DFT results

Q: What does ωB97M-V//ωB97X-D3(BJ) give for gaseous MoClBr (name: bromochloromolybdenum)?
A: The ground-state spin multiplicity is 5.

Q: What does ωB97M-V//ωB97X-D3(BJ) give for gaseous CoHCp?
A: The ground-state spin multiplicity is 4.